Simulation summary

amorphous HfO$_{2}$ with 6.7 OH per 100 Å² of surface, reaction [C3H4F3S]* + HfCl4 → Cl* + [C3H4F3S]HfCl3 at a full inhibitor layer of CF3C2H4SH (bound by CF3C2H4SH + OH* → C3H4SF3* + H2O; 3.3 per nm²), less one molecule per cell,, 1.19 nm² cell by HSE06-D3(BJ)//r²SCAN+rVV10 (remark: not checked against measurements; one patch of a glass that a learned potential made) -> reaction energy (from the separated reactants to the separated products) 0.69 eV